PET-OMAD-S (machine-learned potential) predicts that Ge_Al (6-fold site) in Cu2Al3 (space group P-3m1) (1/18 substitution) has a ΔE_sub of 0.88 eV.
r2SCAN+SOC gives P_Te (site 1 of 4) in PtSTe (space group Pm) (1/8 substitution) (remark: doubtful: it includes the strain energy of another functional's geometry) a ΔE_sub of 0.19 eV.
DFT (PBEsol) gives Zr_Sc in LaScTiIr2 (space group I-4m2) (1/5 substitution) a ΔE_sub of 0.14 eV.
DFT (PBEsol) gives Ga_Al (next to 6 Al, 1 Pt and 7 Rh) in Rh5PtAl6 (space group C2/m) (1/18 substitution) a ΔE_sub of 0.76 eV.